an extra Sc atom in hydrogenated amorphous silicon carbide (SiC:H) with 42% H, charge +3, Fermi level at mid-gap, mean over cells' lowest sites
functional: PBEsol on r²SCAN geometries
remark: not checked against measurements; the glass is a bond-switching model; charge or spin leaves the guest in some cells; the glass settled further in some cells
solution energy (against bulk Sc): 3.83 eV
solution energy (against a free Sc atom): -0.70 eV

B_i in amorphous W$_{39}$Si$_{23}$N$_{38}$, relaxed from the largest voids, mean over sites
functional: PBEsol on r²SCAN geometries
remark: not checked against measurements; a learned potential made the glass
solution energy (against bulk B): -0.16 eV

AlRu in Pm-3m, $\mathrm{Br_{i}}$, most stable site, Br next to 2 Al and 4 Ru, host Al displaced off the lattice sites, Br taken from HBr with release of H2
functional: r²SCAN+rVV10 on rescaled r²SCAN geometries
remark: not checked against measurements; the small cell strains the interstitial, raising its energy
solution energy (without zero-point energy): 7.37 eV
solution energy (with zero-point energy from r2SCAN): 7.39 eV

Ti$_{5}$Si$_{3}$ in P6$_{3}$/mcm, $\mathrm{In_{i}}$
functional: optB86b-vdW on r²SCAN geometries
remark: not checked against measurements; it pushes an atom of Si off its site
solution energy (against bulk In): 1.65 eV

TiSi in Pnma, $\mathrm{Pd_{Ti}}$
functional: PBEsol on r²SCAN geometries
remark: not checked against measurements
solution energy (against bulk Pd and bulk Ti): 1.83 eV

Ag_i in amorphous Mo$_{2}$C, relaxed from the largest voids, mean over sites
functional: RPBE on r²SCAN geometries
remark: not checked against measurements; a learned potential made the glass
solution energy (against bulk Ag): 2.57 eV

Cr_i in amorphous Si$_{3}$N$_{4}$, charge +1, Fermi level at mid-gap, mean over cells' lowest sites
functional: PBEsol on r²SCAN geometries
remark: not checked against measurements; a learned potential made the glass; the guest binds to a flaw of the glass in some cells; the glass settled further in some cells; this method may prefer other sites
solution energy (against bulk Cr): 1.55 eV
solution energy (against a free Cr atom): -3.19 eV

Ag_i in amorphous Si$_{2}$N$_{2}$O, charge +1, Fermi level at mid-gap, mean over cells' lowest sites
functional: r²SCAN
remark: not checked against measurements; a learned potential made the glass; the guest binds to a flaw of the glass in some cells
solution energy (against bulk Ag): 1.66 eV
solution energy (against a free Ag atom): -1.21 eV

NiSi$_{2}$ in Fm-3m, $\mathrm{Ru_{i}}$
functional: PBEsol on r²SCAN geometries
remark: not checked against measurements; it pushes an atom of Ni off its site
solution energy (against bulk Ru): 0.14 eV

As$_{2}$Se$_{3}$ (amorphous), one HF molecule, at one cell's lowest site, centred 2.72 Å from the nearest atom of the undisturbed glass, closest contact H to Se 2.17 Å
functional: r²SCAN+rVV10
remark: not checked against measurements; a learned potential made the glass
solution energy (from the free gas, negative if bound): -0.50 eV
zero-point correction to the solution energy: 0.05 eV

W$_{2}$C in P-31m, $\mathrm{Sc_{W}}$
functional: r²SCAN
remark: not checked against measurements
solution energy (against bulk Sc and bulk W): -1.69 eV

Ti_i in amorphous Si$_{2}$N$_{2}$O, charge 0, mean over cells' lowest sites
functional: r²SCAN+rVV10 on r²SCAN geometries
remark: not checked against measurements; a learned potential made the glass; the guest binds to a flaw of the glass in some cells; the glass settled further in some cells
solution energy (against bulk Ti): -0.54 eV
solution energy (against a free Ti atom): -5.41 eV